With ωB97X-D3(BJ), we obtain for the product complex of the gas-phase ligand exchange Cu(iPr-amd) + AlH3 → CuH + AlH2(iPr-amd) (singlet; iPr-amd: N,N'-diisopropylacetamidinate) a r_Cu–N (bond cleaved in the reaction) of 3.28 angstrom, a Mayer bond order (MBO) of the Cu–N bond cleaved during the reaction of 0.00, a r_Al–H (bond cleaved in the reaction) of 3.78 angstrom, a Mayer bond order (MBO) of the Al–H bond cleaved during the reaction of 0.00, a Cu–H separation for the bond created by the reaction of 1.53 angstrom and a Mayer bond order for the copper–hydrogen bond established in the course of the reaction of 0.92.
With ωB97X-D3(BJ), we obtain for the reactant complex of the gas-phase protolysis Cu(iPr-amd) + CH3OH → Cu(CH3O) + HiPr-amd (singlet; HiPr-amd: N,N'-diisopropylacetamidine, iPr-amd: N,N'-diisopropylacetamidinate) a r_Cu–N (bond cleaved in the reaction) of 1.90 angstrom, a Mayer bond order (MBO) of the Cu–N bond cleaved during the reaction of 0.69, a r_H–O (bond cleaved in the reaction) of 1.08 angstrom, a Mayer bond order (MBO) of the H–O bond cleaved during the reaction of 0.73, a Cu–O separation for the bond created by the reaction of 1.98 angstrom and a Mayer bond order for the copper–oxygen bond established in the course of the reaction of 0.43.
Calculations on gaseous [Cu(triaz)]2 (triaz: 1,3-diisopropyltriazenido) with PBE0-D3(BJ) yield a Cu-N bond distance, center to ligand of 1.879 angstrom, an IAO atomic charge at the Cu centre of 0.50 e, a QTAIM charge on the central Cu of 0.53 e and an internuclear distance between the central atoms of 2.441 angstrom.
Calculations on gaseous Cu(NEtMe)⁺ (doublet, cation of: (ethylmethylamido)copper) with ωB97X-D3(BJ) yield a r(Cu-N) of 1.897 angstrom.
Calculations on the gas-phase silylation Cu(Me-amd) + SiH4 → Cu(SiH3) + HMe-amd (HMe-amd: N,N'-dimethylacetamidine, Me-amd: N,N'-dimethylacetamidinate) with ωB97X-D3(BJ) yield a Cu–N interatomic distance for the bond that reacts in the first reactant of 2.03 angstrom, a Mayer bond order in reactant 1 of the Cu–N bond involved in the reaction of 0.94, a Hirshfeld charge of Cu in the first reactant of 0.38 e, a length of the hydrogen–silicon bond that reacts in the second reactant of 1.48 angstrom and a H–Si Mayer bond order in the second reactant (reacting bond) of 0.96.
Calculations on the reactant complex of the gas-phase ligand exchange Cu(Me-amd) + SiH2Cl2 → CuCl + SiH2ClN(C(CH3)(NCH3))(CH3) (singlet; Me-amd: N,N'-dimethylacetamidinate) with ωB97X-D3(BJ) yield a r_Cu–N (bond cleaved in the reaction) of 1.97 angstrom, a Mayer bond order (MBO) of the Cu–N bond cleaved during the reaction of 1.04, a r_Si–Cl (bond cleaved in the reaction) of 2.04 angstrom, a Mayer bond order (MBO) of the Si–Cl bond cleaved during the reaction of 1.18, a Cu–Cl separation for the bond created by the reaction of 3.25 angstrom and a Mayer bond order for the copper–chlorine bond established in the course of the reaction of 0.03.
Calculations on the gas-phase ligand exchange Cu(Me-amd) + SiH2Cl2 → CuCl + SiH2ClN(C(CH3)(NCH3))(CH3) (Me-amd: N,N'-dimethylacetamidinate) with ωB97X-D3(BJ) yield a Cu–N interatomic distance for the bond that reacts in the first reactant of 2.03 angstrom, a Mayer bond order in reactant 1 of the Cu–N bond involved in the reaction of 0.94, a Hirshfeld charge of Cu in the first reactant of 0.38 e, a length of the silicon–chlorine bond that reacts in the second reactant of 2.04 angstrom, a Si–Cl Mayer bond order in the second reactant (reacting bond) of 1.18 and a charge on the silicon centre in the second reactant by Hirshfeld partitioning of 0.35 e.
With ωB97X-D3(BJ), we obtain for gaseous Cu(NH3)⁻ (singlet, anion of: amminecopper) (remark: the ion is at best metastable) a r(Cu-N) of 2.277 angstrom.
With ωB97X-D3(BJ), we obtain for the protonolysis reaction CuI(g) + N$_2$H$_4$(g) → Cu(NH$_2$NH)(g) + HI(g) a length of the new copper–nitrogen bond in the first reaction product of 1.84 angstrom, a Mayer bond order (MBO) of the newly formed Cu–N bond in the first product of 1.08, a Hirshfeld partial charge on the Cu atom of the first product of 0.32 e, a H–I internuclear separation for the new bond in the second-listed product of 1.61 angstrom and a Mayer bond order between the newly bonded H and I atoms in the second product of 0.99.
Calculations on the reactant complex of the gas-phase protolysis Cu(Me-amd) + HI → CuI + HMe-amd (singlet; HMe-amd: N,N'-dimethylacetamidine, Me-amd: N,N'-dimethylacetamidinate) with ωB97X-D3(BJ) yield a r_Cu–N (bond cleaved in the reaction) of 1.96 angstrom, a Mayer bond order (MBO) of the Cu–N bond cleaved during the reaction of 1.07, a r_H–I (bond cleaved in the reaction) of 1.86 angstrom, a Mayer bond order (MBO) of the H–I bond cleaved during the reaction of 0.40, a Cu–I separation for the bond created by the reaction of 2.46 angstrom and a Mayer bond order for the copper–iodine bond established in the course of the reaction of 0.78.
Calculations on gaseous Cu(NH3)⁺ (singlet, cation of: amminecopper) with ωB97X-D3(BJ) yield a r(Cu-N) of 1.959 angstrom.
With ωB97X-D3(BJ), we obtain for gaseous Cu(N2) (name: (dinitrogen)copper) a copper–nitrogen distance (centre to ligand) of 3.325 angstrom.